{"formula": "amorphous InGaZnO4", "case": "O atom (bonded to 3 In and 1 Ga; 3.92 Å from the defect) at interstitial H (charge +1; as a hydroxyl; nearest metals Zn at 2.3 Å, Ga at 2.5 Å, Zn at 2.6 Å, Ga at 2.7 Å and Zn at 3.4 Å)", "xc": "LAK on r²SCAN geometries", "remark": "such values missed their lab check; a learned potential made the glass", "¹⁷O quadrupole coupling constant (C_Q) [MHz]": 3.29}